Mo3TiSTe7 (Pm), Br at the Te position (BrTe) (site 1 of 7), 1 in every 14 substituted / r2SCAN+rVV10 / energy of substitution -0.09 eV
CuAu3 (R-3m), (10-10) surface plane, d_slab = 8.2 Å / GGA-PBEsol / D(E) averaged from about 0.2 eV below to about 0.2 eV above EF 0.315 states/eV per atom
AuAgCs2Te2 (P-6m2), Ba at the Cs position (BaCs), 1 in every 8 substituted / r²SCAN / energy of substitution -0.29 eV
La8AsSe4S3 (R-3m), Sr at the La position (SrLa) (next to 3 S and 3 Se), 1 in every 16 substituted / r²SCAN / energy of substitution 0.11 eV
AlAg6Mg5 (C2/m), Ga at the Mg position (GaMg) (site 3 of 3), 1 in every 10 substituted / PET-OMat-S (machine-learned potential) / energy of substitution 0.44 eV
YHBrI (P63mc), sheet, 3 layers / HISS / calculated energy gap 4.42 eV
Bi3Hf4Sb5 (Fmm2) / OFR2 / E_f -0.28 eV/atom
Cu4PdSc (F-43m) / optPBE-vdW / D(E) averaged from about 0.4 eV below to about 0.4 eV above EF 0.547 states/eV per atom
KHBr2 (I4/mcm), (100) surface plane, d_slab = 14.5 Å / r²SCAN / electron affinity 1.73 eV
ordered Cd0.25Zn0.75Se0.5Te0.5 (Cm), (010) surface plane, d_slab = 6.3 Å / HSE / average nearest-neighbour interatomic distance 2.491 Å / distance between the top and bottom atomic planes of the slab 4.750 Å / shortest interatomic contact 2.385 Å
ScLu3O6 (R-3), Cd at the Sc position (CdSc) (site 1 of 2), 1 in every 4 substituted / TM / total magnetic moment per cell 1 μ_B / maximum atom-resolved spin moment 0.091 μ_B
CsCl-type AlDy, (110) surface plane, d_slab = 5.0 Å / BEEF-vdW / magnetic moment 2.40 Bohr magnetons per atom
InAuTe2 (Pbcn) / HSE06+D3(BJ) / calculated maximum bandgap in the neighbourhood of the Fermi energy 1.736 eV / calculated HOMO-LUMO energy gap ΔEHL 1.736 eV
ZnAuPd2 (P4/mmm) / r²SCAN / length of lattice vector a 2.960 Å / c-axis lattice parameter 6.872 Å
NbRu3Ge2 (P4/mmm), neutral Ge vacancy, 24-atom cell, from the pure elements / PET-OMAD-S (machine-learned potential) / ΔEf 1.68 eV
AlCo2Si2 (P-3m1) / r²SCAN / E_f -0.47 eV/atom